{"compound": "amorphous InGaZnO4 with a low mass density of 5.24 g cm⁻³", "system": "Ga atom (bonded to 4 O; 3.24 Å from the defect) at an O vacancy holding two H (charge +2; as one H on metal and a hydroxyl; the missing O was bonded to 2 In and 1 Ga; nearest metals Ga at 1.8 Å, In at 2.3 Å, In at 2.4 Å, Ga at 3.2 Å and In at 3.4 Å)", "method": "LAK on r2SCAN geometries", "remark": "such values missed their lab check; a learned potential made the glass", "⁷¹Ga C_Q [MHz]": -22.7}
{"compound": "a-Ga2O3", "system": "Ga atom (with a share of the trapped electrons; neighbours O at 1.86, 1.92 and 1.96 Å; nearest metal Ga at 2.49 Å; 1.59 Å from the defect) at an O vacancy (charge 0; the missing O was bonded to 3 Ga; nearest metals Ga at 1.6 Å, Ga at 1.6 Å, Ga at 1.9 Å, Ga at 3.4 Å and Ga at 3.5 Å)", "method": "DFT-r2SCAN", "remark": "such values missed their lab check; a learned potential made the glass", "⁷¹Ga C_Q [MHz]": -20.1, "asymmetry parameter η of the electric field gradient tensor": 0.61}